{"formula": "HfO2 (hafnium oxide)", "sg": "Pca21", "case": "Zr_{Hf}–Si_{Hf} center, charge +1, spin 1/2, about C1 symmetry, nucleus: O with 1 Zr at 2.00 Å and 2 Hf at 2.13 to 2.22 Å, 2.84 Å from the atom with the most spin", "xc": "r2SCAN on HSE06 geometries", "remark": "the electron may be partly the host's own", "C_Q(¹⁷O) [MHz]": 1.58, "integrated spin magnetization in the atom's Voronoi volume [electrons]": 0.030}